According to HSE, Mg substituting for Li (site 1 of 2) in Li2PbF6 (R3) (1 in 8) (remark: doubtful: a missing or small moment may come from starting with too little spin, or none) has a calculated gap between filled and empty levels of 0.000 eV. According to r2SCAN+D3(BJ), Vac(Se)^0 (site 4 of 4) in HfPt4S2Se8 (P-3m1) (45-atom cell) has a calculated gap between filled and empty levels of 0.107 eV. According to HSE06+D3(BJ), Zn substituting for S (site 2 of 3) in ZrS3 (P21/m) (1 in 36) (remark: doubtful: the k-mesh, or the interpolation on it, may be too coarse) has a calculated gap between filled and empty levels of 0.000 eV. According to HSE, Se(S)^0 in ordered HgS0.25Se0.5Te0.25 (I-42m) (32-atom cell) has a calculated gap between filled and empty levels of 0.016 eV. At the optB88-vdW level, Sb2AsS2 (C2/m) shows a calculated gap between filled and empty levels of 0.159 eV. According to evGW0@r2SCAN, Cl substituting for O (2-fold site) in K3YV2O8 (P-3m1) (4.17% Cl) has a calculated gap between filled and empty levels of 3.658 eV. According to HSE06+D3(BJ), Sn(In) (site 6 of 6) in In6Te2Se3S (P3m1) (1 in 18) has a calculated gap between filled and empty levels of 0.000 eV. According to optB86b-vdW, Sn(i)^0 in Pb4SnSe4Te (Cm) (30-atom cell) has a calculated gap between filled and empty levels of 0.000 eV.